First-principles data

| crystal | symmetry | theory | bulk modulus [GPa] |
|---|---|---|---|
| Ba₂Cu₂HfS₄Se | C2/m | DFT-PBEsol | 58 |
| O₄SiSr₂ | I4/mmm | rigid-ion Morse (force field) | 132 |
| HK₃O₄Se | P4̄3m | MACE-MPA-0 (machine-learned potential) | 18 |
| Cd₅Hg₃S₅Se₃ | P3m1 | Stillinger-Weber (force field) | 59 |
| tin platinum sulfide Sn₂PtS₆ | P3̄1m | rVV10 | 38 |
| Ag₂I₄S | I4/m | optB88-vdW | 17 |
| calcium scandium oxide CaSc₂O₄ | P2₁/m | MACE-MPA-0 (machine-learned potential) | 116 |
| calcium titanium sulfide Ca₆TiS₈ | Fm3̄m | PET-OMat-S (machine-learned potential) | 52 |